{"compound": "trigonal GaAlPAs", "space_group": "P3m1", "system": "(0001)-plane biaxial strain: +1.5%", "method": "LDA (VWN)", "mean electron mass [m_e]": 0.08}